Calculated properties

monoclinic (P21/c) HfO2 with La on 6.25% of the cation sites and compensating vacancies on 1.56% of the O sites, with the dopants filling adjacent cation planes in turn, normal to the polar phase's b axis, stress-free, Hf30La2O63 cell
functional: r2SCAN+rVV10
direction-averaged clamped-strain static permittivity: 18.2
smallest principal static relative permittivity, strain-clamped: 15.3
intermediate principal static κ at fixed strain: 19.1
ε_max^S (static, largest principal value): 20.2

perovskite BaTiO₃ supercell of 8 formula units with 1 Ti replaced by Mg and 1 O removed, lowest arrangement found, stress-free, space group Cm, pseudocubic axes a ≤ b ≤ c, single domain at 0 K and fixed strain
functional: r2SCAN+rVV10 with PBEsol's Born charges and ε∞
remark: this method missed its lab check; the cell is polar, so this may be a frozen ferroelectric's response
average static permittivity ⟨ε_s⟩: 68.6
static k-value in the a direction: 87.3
static permittivity in the b direction: 87.3
static dielectric constant along c: 31.2

polar orthorhombic (space group No. 29) ZrO₂ with Mg on 3.12% of cation sites, compensating V_O on 1.56% and uncompensated V_O on 1.56% of O sites, stress-free, one quasi-random Zr31MgO62 cell
functional: PBEsol
remark: not checked against measurements
direction-averaged clamped-strain static permittivity: 26.6
average ion-clamped dielectric constant ε_∞: 5.65
ε_aa(0) at fixed strain, a being the long axis: 22.4
clamped static relative permittivity along b: 28.3
polar-axis (c) static dielectric constant, strain-clamped: 29.3

NaTaO₃ with the perovskite structure, (111) film at +2% biaxial strain, space group P21/c, pseudocubic axes a ≤ b ≤ c, single domain at 0 K and fixed strain
functional: r2SCAN+rVV10 with PBEsol's Born charges and ε∞
remark: this method missed its lab check; its force constants are noisier than usual; the soft mode is very sensitive to the pseudopotentials
average static permittivity ⟨ε_s⟩: 268
static relative permittivity along the film normal: 206
static k-value in the a direction: 216
static permittivity in the b direction: 216
static dielectric constant along c: 371

HfO₂ (polar orthorhombic, No. 29) doped with Ga and V on 9.38% and 9.38% of the cation sites respectively, stress-free, one quasi-random Hf26Ga3V3O64 cell
functional: PBEsol
direction-averaged clamped-strain static permittivity: 31.3
ε_aa(0) at fixed strain, a being the long axis: 29.3
clamped static relative permittivity along b: 31.2
polar-axis (c) static dielectric constant, strain-clamped: 33.3

polar orthorhombic (Pca21) HfO2 with Li on 6.25% of the cation sites and compensating vacancies on 4.69% of the O sites, stress-free, one quasi-random Hf30Li2O61 cell
functional: r2SCAN+rVV10
direction-averaged clamped-strain static permittivity: 23.7
ε_aa(0) at fixed strain, a being the long axis: 19.5
clamped static relative permittivity along b: 23.1
polar-axis (c) static dielectric constant, strain-clamped: 28.4

monoclinic (P21/c) HfO2 with Lu on 6.25% of the cation sites and compensating vacancies on 1.56% of the O sites, clamped to the polar phase's (111) plane at +2% biaxial strain, in its own lowest orientation, one quasi-random Hf30Lu2O63 cell
functional: r2SCAN+rVV10
remark: not checked against measurements
direction-averaged clamped-strain static permittivity: 18.0
static ε^S_33 in the film frame, long axis at ~55° and twofold axis at ~55° to the film normal, normal within the obtuse monoclinic angle: 18.6
average ion-clamped dielectric constant ε_∞: 4.66
smallest principal static relative permittivity, strain-clamped: 15.4
intermediate principal static κ at fixed strain: 18.8
ε_max^S (static, largest principal value): 19.9

superlattice of alternating (111) layers of perovskite BaTiO₃ and CaTiO₃, 1 and 1 cation planes in turn, stress-free, space group R3, pseudocubic axes a ≤ b ≤ c, single domain at 0 K and fixed strain
functional: LDA
remark: the same calculation in r2SCAN+rVV10 missed its lab check; the cell is polar, so this may be a frozen ferroelectric's response
average static permittivity ⟨ε_s⟩: 57.7
out-of-plane static dielectric constant: 62.7
static k-value in the a direction: 57.7
static permittivity in the b direction: 57.7
static dielectric constant along c: 57.7

perovskite BaTiO3 with 1 In for Ti and 1 interstitial H in 8 formula units, lowest arrangement found, stress-free, space group P1, pseudocubic axes a ≤ b ≤ c, single domain at 0 K and fixed strain
functional: r2SCAN+rVV10 with PBEsol's Born charges and ε∞
remark: this method missed its lab check; functionals disagree over twofold along one direction; the cell is polar, so this may be a frozen ferroelectric's response
average static permittivity ⟨ε_s⟩: 38.3
static k-value in the a direction: 52.6
static permittivity in the b direction: 37.6
static dielectric constant along c: 24.6

8-formula-unit CaTiO₃ perovskite supercell with 1 Bi substituted for Ca and 1 Sc for Ti, one quasi-random cell, stress-free, space group P1, pseudocubic axes a ≤ b ≤ c, single domain at 0 K and fixed strain
functional: LDA
remark: the same calculation in r2SCAN+rVV10 missed its lab check; the perovskite cell's tilts and polarity may come from its cation order; functionals disagree on how polar it is; the cell is polar, so this may be a frozen ferroelectric's response; r2SCAN+rVV10 overestimates undoped CaTiO3's permittivity
average static permittivity ⟨ε_s⟩: 162
static k-value in the a direction: 161
static permittivity in the b direction: 195
static dielectric constant along c: 130

tetragonal (P42/nmc) HfO2 with Al on 3.12% of the cation sites and P on 3.12% of the cation sites, stress-free, one quasi-random Hf30AlPO64 cell
functional: HSE06
remark: the same calculation in r2SCAN+rVV10 missed its lab check; the tetragonal cell is distorted, and is tetragonal only on average
direction-averaged clamped-strain static permittivity: 35.6
smallest principal static relative permittivity, strain-clamped: 21.0
intermediate principal static κ at fixed strain: 41.1
ε_max^S (static, largest principal value): 44.9

monoclinic (P21/c) ZrO2 with Ca on 3.12% of the cation sites and W on 3.12% of the cation sites, stress-free, one quasi-random Zr30CaWO64 cell
functional: LDA
direction-averaged clamped-strain static permittivity: 20.0
smallest principal static relative permittivity, strain-clamped: 16.2
intermediate principal static κ at fixed strain: 20.9
ε_max^S (static, largest principal value): 22.8

Ruddlesden-Popper Sr4Ti3O10 with 2 Hf for Ti in 2 formula units, lowest arrangement found, stress-free, space group P21/c, the ideal Ruddlesden-Popper cell's axes a ≤ b, single domain at 0 K and fixed strain
functional: LDA
remark: the same calculation in r2SCAN+rVV10 missed its lab check; the Ruddlesden-Popper cell can't hold tilts that may lower it; functionals disagree over twofold along one direction
average static permittivity ⟨ε_s⟩: 108
static k-value in the a direction: 150
static permittivity in the b direction: 150
static dielectric constant along c: 25.7

tetragonal (P42/nmc) HfO2 with Gd on 12.5% of the cation sites and compensating vacancies on 3.12% of the O sites, clamped to the polar phase's (111) plane at 0% biaxial strain, in its own lowest orientation, one quasi-random Hf28Gd4O62 cell
functional: LDA
remark: the same calculation in r2SCAN+rVV10 missed its lab check; the tetragonal cell is distorted, and is tetragonal only on average
direction-averaged clamped-strain static permittivity: 31.6
static permittivity normal to the film at fixed strain, with its fourfold axis at about 55° to the film's normal: 27.2
smallest principal static relative permittivity, strain-clamped: 26.9
intermediate principal static κ at fixed strain: 29.8
ε_max^S (static, largest principal value): 38.2

Hf₀.₅Zr₀.₅O₂ in the polar orthorhombic Pca2_1 structure with N substituted on 3.12% and F on 3.12% of the anion sites, stress-free, one quasi-random Hf16Zr16O60N2F2 cell
functional: r2SCAN+rVV10
direction-averaged clamped-strain static permittivity: 22.5
ε_aa(0) at fixed strain, a being the long axis: 19.9
clamped static relative permittivity along b: 23.6
polar-axis (c) static dielectric constant, strain-clamped: 24.0

Hf₀.₅Zr₀.₅O₂ (polar orthorhombic, No. 29) doped with Mg and Ta on 6.25% and 12.5% of the cation sites respectively, stress-free, one quasi-random Hf13Zr13Ta4Mg2O64 cell
functional: r2SCAN+rVV10
direction-averaged clamped-strain static permittivity: 23.7
ε_aa(0) at fixed strain, a being the long axis: 20.8
clamped static relative permittivity along b: 25.6
polar-axis (c) static dielectric constant, strain-clamped: 24.7

tetragonal (P42/nmc) Hf0.25Zr0.75O2 with Mg on 3.12% of the cation sites and compensating vacancies on 1.56% of the O sites, stress-free, one quasi-random Zr24Hf7MgO63 cell
functional: r2SCAN+rVV10
remark: this method missed its lab check
direction-averaged clamped-strain static permittivity: 51.9
smallest principal static relative permittivity, strain-clamped: 18.9
intermediate principal static κ at fixed strain: 66.0
ε_max^S (static, largest principal value): 70.7

tetragonal P42/nmc ZrO₂ with C occupying 3.12% of anion sites and compensating V_O on 3.12% of O sites, stress-free, Zr32C2O60 cell
functional: HSE06
remark: the same calculation in r2SCAN+rVV10 missed its lab check
direction-averaged clamped-strain static permittivity: 43.3
smallest principal static relative permittivity, strain-clamped: 21.1
intermediate principal static κ at fixed strain: 51.4
ε_max^S (static, largest principal value): 57.6

polar Pca2₁ phase of Hf₀.₅Zr₀.₅O₂ with 6.25 cat.% Li and compensating vacancies on 4.69% of O sites, stress-free, one quasi-random Hf15Zr15Li2O61 cell
functional: PBEsol
remark: the polar phase is strongly distorted; linear only in small fields
direction-averaged clamped-strain static permittivity: 28.8
ε_aa(0) at fixed strain, a being the long axis: 21.4
clamped static relative permittivity along b: 27.0
polar-axis (c) static dielectric constant, strain-clamped: 38.0

polar orthorhombic (Pca21) HfO2 with Al on 12.5% of the cation sites and Mo on 6.25% of the cation sites, stress-free, one quasi-random Hf26Al4Mo2O64 cell
functional: PBEsol
direction-averaged clamped-strain static permittivity: 25.5
ε_aa(0) at fixed strain, a being the long axis: 20.0
clamped static relative permittivity along b: 28.7
polar-axis (c) static dielectric constant, strain-clamped: 27.8

polar Pca2₁ phase of HfO₂ doped with C on 1.56% of anion sites and compensated by vacancies on 1.56% of O sites, stress-free, Hf32CO62 cell
functional: LDA
direction-averaged clamped-strain static permittivity: 22.5
ε_aa(0) at fixed strain, a being the long axis: 19.1
clamped static relative permittivity along b: 25.0
polar-axis (c) static dielectric constant, strain-clamped: 23.5

monoclinic (P21/c) HfO2 with Mg on 3.12% of the cation sites and Nb on 6.25% of the cation sites, stress-free, one quasi-random Hf29Nb2MgO64 cell
functional: PBEsol
direction-averaged clamped-strain static permittivity: 19.2
smallest principal static relative permittivity, strain-clamped: 15.6
intermediate principal static κ at fixed strain: 20.0
ε_max^S (static, largest principal value): 22.1

Sr₄Ti₃O₁₀ in the Ruddlesden-Popper structure with 4 substitutional Ba on the Sr sublattice per 2-formula-unit cell, lowest arrangement found, stress-free, space group Fmm2, the ideal Ruddlesden-Popper cell's axes a ≤ b, single domain at 0 K and fixed strain
functional: r2SCAN+rVV10 with PBEsol's Born charges and ε∞
remark: this method missed its lab check; functionals disagree over twofold along one direction; functionals disagree on whether it's polar; the cell is polar, so this may be a frozen ferroelectric's response
average static permittivity ⟨ε_s⟩: 142
static k-value in the a direction: 189
static permittivity in the b direction: 189
static dielectric constant along c: 46.9

tetragonal polymorph of ZrO₂ (P42/nmc) with 3.12% of its cation sites taken by Ge and 3.12% by Sn, stress-free, one quasi-random Zr30GeSnO64 cell
functional: r2SCAN
remark: the same calculation in r2SCAN+rVV10 missed its lab check
direction-averaged clamped-strain static permittivity: 50.4
smallest principal static relative permittivity, strain-clamped: 18.4
intermediate principal static κ at fixed strain: 63.9
ε_max^S (static, largest principal value): 69.1

polar Pca2₁ phase of ZrO₂ with 6.25 cat.% Sn, (111) film at +2% biaxial strain, one quasi-random Zr30Sn2O64 cell
functional: r2SCAN+rVV10
remark: not checked against measurements
direction-averaged clamped-strain static permittivity: 27.1
film k value (static, out-of-plane, fixed strain): 26.0
average ion-clamped dielectric constant ε_∞: 5.00
ε_aa(0) at fixed strain, a being the long axis: 20.9
clamped static relative permittivity along b: 29.1
polar-axis (c) static dielectric constant, strain-clamped: 31.4